Within MEAM (force field), trigonal intermetallic Co2Pd in P-3m1, no. 164 ((0001)-plane biaxial strain: -1.5%) is found to have a volume of 12.2 Å³ per atom.
tetragonal LaLuAl2O6 (lanthanum lutetium aluminum oxide) in I-42m, no. 121 (under an applied pressure of 3 GPa) was studied in PET-OMat-S (machine-learned potential), where its volume equals 10.4 Å³ per atom.